Compound; Space group; Functional; Remark; ΔE_mix vs. Pnma Ba2SiO4 and Pnma Pb2SiO4 [meV atom⁻¹]
Ba3Pb5Si4O16; Pm; DFT-r2SCAN; doubtful: the cell and its end members may not have kept one structure; -16.50
BaPb7Si4O16; Pm; MACE-MPA-0 (machine-learned potential); doubtful: the cell and its end members may not have kept one structure; -3.260